DFT results

Ru (space group P6₃/mmc), pair of off-center substitutional F atoms on Ru sites, 96 atoms in the defect-free supercell; DFT-r2SCAN (remark: the two sharing one site, which wasn't tried, may be lower); F–F separation in the most stable configuration found 2.22 Å